Task: estimate the HISS result for the (112̄0) face of Mg₂YPd₄Al (space group R3̄m) (11.3 Å thick layer).
Answer: work function Φ 3.90 eV

Task: estimate the WC result for the (101) face of YB₂C₂ (space group I4/mcm) (8.5 Å thick layer).
Answer: work function Φ 3.19 eV

Task: estimate the DFT-PBEsol result for the (100) surface of RuCo2Cu (space group I-4m2) (7.0 Å film).
Answer: work function Φ 4.86 eV

Task: estimate the DFT (LDA) result for a slab cut parallel to the (100) plane of CaCuAl (~14 Å thick, indexed on the ordered crystal's axes, outermost Cu replaced by Ag).
Answer: work function Φ 3.69 eV

Q: What does DFT-PBEsol give for the (001) face of La₄YSe₅ (space group I4/m) (6.0 Å thick layer)?
A: The work function Φ is 2.82 eV.

Q: What does DFT-HSE06 give for a slab cut parallel to the (110) plane of CaScZnGa (thickness ~7 Å, La replacing the outermost Ca atoms)?
A: The work function Φ is 3.34 eV.

Q: What does r²SCAN+D3(BJ) give for a two-dimensional (2D) nanosheet of TeAsCl (space group P6₃mc) (3-layer) (remark: doubtful)?
A: The work function Φ is 7.28 eV.

Q: What does DFT-HSE06 give for the (100) surface of SrCuGaN (space group P4/nmm) (7.5 Å film) (remark: doubtful)?
A: The work function Φ is 2.70 eV.

Task: estimate the SCAN+rVV10 result for the (110) face of Ti₄Mo (space group I4/m) (10.1 Å thick layer).
Answer: work function Φ 3.62 eV

Q: What does DFT-PBEsol give for a slab cut parallel to the (100) plane of Sc₂Co₂Zn (~10 Å thick, indexed on the ordered crystal's axes, outermost Co replaced by Ni)?
A: The work function Φ is 3.89 eV.

Q: What does DFT-PBEsol give for the (112̄0) face of CoPd₄Ni₃ (space group P3m1) (3.9 Å thick layer)?
A: The work function Φ is 4.74 eV.

Q: What does r²SCAN+SOC give for the (001) face of CrB-type strontium monogermanide (10.3 Å thick layer)?
A: The work function Φ is 2.97 eV.

Q: What does DFT-PBEsol give for the (110) face of NbVRu₂ (space group P4/mmm) (4.1 Å thick layer)?
A: The work function Φ is 4.52 eV.

Q: What does DFT-HSE06 give for the (100) surface of CuAl2-type Ta2Ni (space group I4/mcm) (12.3 Å film)?
A: The work function Φ is 3.60 eV.

Q: What does rMS-RPBEl give for a slab cut parallel to the (100) plane of Ag₅Al₃ (~9 Å thick ({103} of the parent tetragonal lattice), outermost Ag replaced by Cu)?
A: The work function Φ is 4.25 eV.

Q: What does DFT-PBEsol give for the (101) surface of MnFeAl4 (space group P4/mmm) (8.5 Å film) (remark: doubtful)?
A: The work function Φ is 4.21 eV.

Q: What does r²SCAN+SOC give for the (111) face of Cs₂BiF₆ (space group Fm3̄m) (21.5 Å thick layer)?
A: The work function Φ is 5.58 eV.

Q: What does DFT (LDA) give for the (100) face of SrAuGa₂Sn (space group Imm2) (8.7 Å thick layer)?
A: The work function Φ is 4.03 eV.

Task: estimate the DFT-PBEsol result for the (100) face of Zr₄N₃ (space group I4/mmm) (6.8 Å thick layer).
Answer: work function Φ 2.74 eV

Q: What does MS-B86bl give for a two-dimensional (2D) nanosheet of ZrSnTe₂S₂?
A: The work function Φ is 5.35 eV.

Q: What does DFT-HSE06 give for a slab cut parallel to the (101) plane of Lu₂BiO₂ (~7 Å thick, indexed on the ordered crystal's axes, outermost Lu replaced by La) (remark: doubtful)?
A: The work function Φ is 1.81 eV.

Task: estimate the SG4 result for the (101) face of ScMo₂Al₄ (space group I4/mmm) (16.5 Å thick layer).
Answer: work function Φ 4.52 eV

Task: estimate the DFT-r2SCAN result for the (100) face of Hf₄AlP (space group I422) (16.3 Å thick layer).
Answer: work function Φ 3.15 eV

Q: What does DFT-r2SCAN give for a slab cut parallel to the (112̄0) plane of CoNiCu₃ (thickness ~7 Å, Pt replacing the outermost Co atoms)?
A: The work function Φ is 4.52 eV.

Task: estimate the DFT-PBEsol result for the (110) face of Ti₃RuPd₄ (space group P4/mmm) (4.5 Å thick layer).
Answer: work function Φ 4.43 eV

Q: What does DFT-PBEsol give for a (10-10) film of CoPd (about 9 Å thick ({211} on the underlying cubic axes), with Ir for the outermost Pd)?
A: The work function Φ is 5.10 eV.

Q: What does DFT-r2SCAN give for the (110) surface of MgPtPdAl (space group F-43m) (13.1 Å film)?
A: The work function Φ is 4.48 eV.

Task: estimate the DFT-PBEsol result for the (110) surface of V5MoFe4 (space group P4/mmm) (4.1 Å film).
Answer: work function Φ 4.68 eV

Task: estimate the WC result for the (0001) face of BiAs₃ (space group R3̄m) (11.0 Å thick layer) (remark: doubtful).
Answer: work function Φ 4.46 eV

Q: What does DFT-HSE06 give for a slab cut parallel to the (112̄0) plane of Hf₄InC₂Sb (~8 Å thick, indexed on the ordered crystal's axes, outermost Sb replaced by Bi)?
A: The work function Φ is 3.66 eV.

Q: What does DFT-r2SCAN give for the (110) face of Sc₄ZrZn (space group P4/mmm) (4.5 Å thick layer)?
A: The work function Φ is 3.14 eV.

Task: estimate the DFT-r2SCAN result for the (101̄0) face of Pd₂NiAu (space group R3̄m) (6.4 Å thick layer).
Answer: work function Φ 4.91 eV